Computed values

Compound	Space group	System	Functional	Remark	net spin moment [μB/atom]
Mn4PdAl5	P4/mmm, No. 123	-	DFT (LDA)	-	0.83
Nd2CoO4	I4/mmm	-	DFT (r2SCAN)	-	1.18
MnAu3Mg	P21/m	-	HISS	-	0.91
NiPd4In	Cmmm	-	r2SCAN+rVV10	-	0.19
HgIrF6	R-3, No. 148	-	DFT (LDA)	doubtful: the smearing may have much effect on the result	0.10
NbFe2	Fd-3m, No. 227	-	revTPSS	-	0.95
Ni5Mn2Sb	I4/mmm, No. 139	-	hybrid DFT (HSE06)	-	0.00
V2Hf2O7	C2/m, No. 12	-	DFT (LDA)	-	0.36
Ru3RhCo6	P3m1, No. 156	+3% axial strain in the [1-100] direction	DFT (r2SCAN)	doubtful	1.06
FeVAs2O8F2	P-1	-	GAM	-	0.36
Co3Al4	I4/mmm, No. 139	ε_biax = +0.75% in the (001) plane	hybrid DFT (HSE06)	-	0.51
Y2ZnMnO6	C2/m, No. 12	ferromagnetic (001) planes stacked antiferromagnetically	DFT-PBEsol	-	0.00
VWMoSe6	P3m1	on the lattice of NbWMoSe6	rVV10	-	0.10
VReFe4	F-43m, No. 216	ε_biax = -1% in the (001) plane	DFT (LDA)	-	0.48
CrHfPt6	P4/mmm	-	PBEsol+SOC	-	0.35
YRu2Hg3	P6/mmm, No. 191	keeping the YRu2Zn3 lattice	rev-vdW-DF2	-	0.12
CoNi4Ru2Al4	P3m1, No. 156	shear strain of +1.5% between the [11-20] and [1-100] directions	DFT (r2SCAN)	-	0.32
Mn6CN2	P-31m, No. 162	10 GPa	DFT (r2SCAN)	-	1.59
SbNiF6	R-3, No. 148	3 GPa	DFT-PBEsol	-	0.16
Mn2Co21B6	Fm-3m, No. 225	1.5 GPa	DFT-PBEsol	-	0.84
FeIr2Zn	P4/mmm, No. 123	ε_biax = +3% in the (001) plane	WC	-	0.00
Ti4CrN4	I4/m	-	hybrid DFT (HSE06)	-	0.24
TiCrIrZn	F-43m, No. 216	-2% axial strain in the [001] direction	WC	-	0.73
Ti3Co3Ge2Si	P-62m	-3% uniaxial strain along [11-20]	AM05	-	0.00
CsFeF6	R-3, No. 148	-	RS-DDH	-	0.38
Li4CoN2	Immm, No. 71	-	optB86b-vdW	-	0.26
Fe6CoMn2Ni3	P4mm	-	MGGAC	-	2.21
CaTiF5	C2/c, No. 15	-	vdW-DF2	-	0.14
CaCuCl6	R-3, No. 148	-	vdW-DF-C09	doubtful: the run may have ended in a false, metastable or unconverged electronic or spin state	0.00
Y2Co5Sb2	P4/mmm, No. 123	-	HSEsol	-	0.77
VCo	P4/nmm, No. 129	-	hybrid DFT (HSE06)	doubtful	0.55
Y2Co2O5	P42/m	-	PBEsol+SOC	-	0.22